First-principles data

DFT-PBEsol gives Zn<sub>3</sub>AuMn<sub>4</sub> (P4/mmm, no. 123) (uniaxial [100] strain of -1%) a mean density of states in a window of roughly ±0.2 eV centred on E<sub>F</sub> of 0.608 states/eV per atom, a DOS spin polarization near E<sub>F</sub> of -34.07 % and a largest local magnetic moment (spin contribution) of 3.784 μ_B.